{"compound": "AgPd5", "space_group": "C2/m, No. 12", "method": "DFT-HSE06", "calculated E_gap [eV]": 0.0}
{"compound": "Hg2SSe2Sn4Te3", "space_group": "Pm, No. 6", "method": "DFT-HSE06", "median optical transition energy [eV]": 2.825, "ΔE_mix vs. Pm Sn4Hg2S3Te3 and Pm Sn4Hg2Se3Te3 [meV atom⁻¹]": -1.997}
{"compound": "Co6Ge5Mn6W", "space_group": "Cm, No. 8", "system": "dopants on nearby sites", "method": "DFT-r2SCAN", "D(E) averaged from about 0.4 eV below to about 0.4 eV above E_F [states/eV per atom]": 0.687, "spin polarization ratio near the Fermi energy [%]": -22.33, "net μ_spin per cell [μ_B]": 41.94, "maximum atom-resolved spin moment [μ_B]": 3.282}
{"compound": "CuInO8W2", "space_group": "P2, No. 3", "system": "N(O) (site 3 of 4), on 1 of 16 sublattice sites", "method": "r2SCAN+D3(BJ)-ATM", "net μ_spin per cell [μ_B]": 1, "maximum atom-resolved spin moment [μ_B]": 0.475}
{"compound": "ordered Sn0.6Si0.1Ge0.3", "space_group": "Imm2, No. 44", "method": "DFT-r2SCAN", "D(E) averaged from about 0.4 eV below to about 0.4 eV above E_F [states/eV per atom]": 0.074, "ΔE_mix vs. Imm2 Sn3Si2 and Imm2 Sn3Ge2 [meV atom⁻¹]": -3.094}
{"compound": "Hf6In2N", "space_group": "Fm-3m, No. 225", "system": "neutral V(In), calculated in a cell of 36 atoms", "method": "DFT-r2SCAN", "D(E) averaged from about 0.4 eV below to about 0.4 eV above E_F [states/eV per atom]": 0.821}
{"compound": "Au5InPdSb", "space_group": "Amm2, No. 38", "method": "MS1", "volume per atom [Å³ per atom]": 18}
{"compound": "BaInPd(010)", "space_group": "C2/m, No. 12", "system": "9.5-Å-thick slab", "method": "DFT-r2SCAN", "average distance from each atom to its closest neighbor [Å]": 2.815, "distance between the top and bottom atomic planes of the slab [Å]": 7.230, "shortest interatomic distance d_min [Å]": 2.637}
{"compound": "AuKO2(100)", "space_group": "Cmcm, No. 63", "system": "6.5-Å-thick slab", "method": "r2SCAN+D4", "calculated direct gap E_g,dir [eV]": 1.281}
{"compound": "Cu2NiO4Sn", "space_group": "P2/m, No. 10", "system": "Zn(Cu) (site 1 of 2), on 1 of 8 sublattice sites", "method": "DFT-r2SCAN", "lattice constant a [Å]": 5.346, "unit-cell edge length b [Å]": 3.165, "cell parameter along the c axis [Å]": 6.068, "⟨d_NN⟩ (dopant site, 2-fold coordination) [Å]": 1.863, "change in average atomic volume [%]": 1.115}
{"compound": "Ge2TiSiO8", "space_group": "Pmmm", "method": "DFT-HSE06", "mass per unit volume [g/cc]": 5.266, "average distance from each atom to its closest neighbor [Å]": 1.843, "lattice constant a [Å]": 2.824, "unit-cell edge length b [Å]": 6.215, "cell parameter along the c axis [Å]": 6.276, "average distance between Si and its 6 nearest neighbours [Å]": 1.820}
{"compound": "alpha-B", "space_group": "R-3m, No. 166", "system": "Ge(B) (6-fold site), on 1 of 48 sublattice sites", "method": "DFT-HSE06", "calculated maximum gap around the Fermi energy [eV]": 1.623, "calculated energy gap between occupied and unoccupied states [eV]": 0.000, "experiment": "undoped B (β-rhombohedral, R-3m): band gap = 1.56 eV (intrinsic, approximate)"}
{"compound": "B3PAsSb", "space_group": "Cm", "system": "(010) surface, 5.1 Å film", "method": "DFT-HSE06", "calculated E_gap [eV]": 0.0}
{"compound": "CoSiZr", "space_group": "Cmcm, No. 63", "method": "DFT-PBEsol", "remark": "doubtful: it relaxed to a cell whose proportions differ from the given one's by over 8%", "volume per atom [Å³ per atom]": 14}
{"compound": "BrH2ISr2", "space_group": "P4mm, No. 99", "system": "Cl(I), on 1 of 8 sublattice sites", "method": "DFT-r2SCAN", "lattice constant a [Å]": 4.231, "cell parameter along the c axis [Å]": 8.090, "⟨d_NN⟩ (dopant site, 18-fold coordination) [Å]": 3.769, "change in average atomic volume [%]": -0.770}
{"compound": "As5AuSr8", "space_group": "I-4, No. 82", "system": "neutral As(i), 28-atom cell, chemical potentials of the pure elements", "method": "r2SCAN+rVV10", "remark": "doubtful: it includes the strain energy of another functional's geometry", "defect formation energy [eV]": -0.1}
{"compound": "Ti5Ru4Zn", "space_group": "P4/mmm", "system": "(110) surface, 8.6 Å film", "method": "DFT-HSE06", "calculated E_gap [eV]": 0.0}
{"compound": "Al8NiZr2", "space_group": "P4/mmm, No. 123", "system": "neutral Al(Zr), calculated in a cell of 33 atoms", "method": "DFT-r2SCAN", "D(E) averaged from about 0.4 eV below to about 0.4 eV above E_F [states/eV per atom]": 0.333}
{"compound": "Y3AsS2", "space_group": "P-3m1", "system": "(10-10) surface, 10.2 Å film", "method": "DFT-HSE06", "vacuum work function [eV]": 3.4}
{"compound": "YInSe2", "space_group": "R3m", "system": "(11-20) surface, 4.0 Å film", "method": "MACE-MPA-0 (machine-learned potential)", "surface energy γ [J/m²]": 0.4}
{"compound": "MgRu2Ta", "space_group": "Fm-3m, No. 225", "system": "neutral Mg(Ru), 32-atom cell, chemical potentials of the pure elements", "method": "LAK", "remark": "doubtful: it includes the strain energy of another functional's geometry", "defect formation energy [eV]": 1.2}
{"compound": "Al6C3N2", "space_group": "R-3m, No. 166", "method": "DFT-HSE06", "calculated maximum gap around the Fermi energy [eV]": 0.448, "calculated energy gap between occupied and unoccupied states [eV]": 0.448}
{"compound": "Au4Cu2Zn3(010)", "space_group": "C2/m, No. 12", "system": "3.8-Å-thick slab", "method": "DFT-HSE06", "vacuum work function [eV]": 4.4}
{"compound": "S7SeSn2Zr2", "space_group": "Pm, No. 6", "system": "isolated sheet, 2 monolayers", "method": "HSE06+D3", "remark": "doubtful", "EA [eV]": 6.0}
{"compound": "MoPt5", "space_group": "P-62m, No. 189", "system": "neutral V(Pt) (next to 2 Mo and 10 Pt), Pt-rich limit, 36-atom supercell", "method": "DFT-PBEsol", "defect formation energy [eV]": 1.2}
{"compound": "CdSn4Te5", "space_group": "I4/mmm", "system": "neutral Cd-on-Te antisite (next to 4 Cd and 2 Sn), 50-atom cell", "method": "WC", "D(E) averaged from about 0.4 eV below to about 0.4 eV above E_F [states/eV per atom]": 0.200}
{"compound": "MnSe4TiV", "space_group": "P1, No. 1", "system": "Sn(Ti), on 1 of 4 sublattice sites", "method": "DFT-r2SCAN", "calculated energy gap between occupied and unoccupied states [eV]": 0.120}
{"compound": "Ti2ZnSn", "space_group": "I4/mmm", "system": "(100) surface, 4.0 Å film", "method": "DFT-HSE06", "calculated E_gap [eV]": 0.0}
{"compound": "Fe4PdPt", "space_group": "F-43m, No. 216", "system": "Au(Fe), on 1 of 16 sublattice sites", "method": "HSE12", "D(E) averaged from about 0.4 eV below to about 0.4 eV above E_F [states/eV per atom]": 0.279, "spin polarization ratio near the Fermi energy [%]": -28.15, "net μ_spin per cell [μ_B]": 46.81, "maximum atom-resolved spin moment [μ_B]": 3.223}
{"compound": "Cs3SbTe3", "space_group": "R3m, No. 160", "system": "Zn(Sb), on 1 of 4 sublattice sites", "method": "DFT-r2SCAN", "net μ_spin per cell [μ_B]": 1, "maximum atom-resolved spin moment [μ_B]": 0.113}
{"compound": "BaAg2InSe4", "space_group": "I-42m", "method": "DFT-r2SCAN", "lattice constant a [Å]": 7.274, "cell parameter along the c axis [Å]": 8.290, "mass per unit volume [g/cc]": 5.935, "average distance from each atom to its closest neighbor [Å]": 2.718, "shortest interatomic distance d_min [Å]": 2.611}
{"compound": "LaRh2P2", "space_group": "I4/mmm", "system": "(100) surface, 8.3 Å film", "method": "DFT-r2SCAN", "average distance from each atom to its closest neighbor [Å]": 2.503, "distance between the top and bottom atomic planes of the slab [Å]": 6.682, "shortest interatomic distance d_min [Å]": 2.280}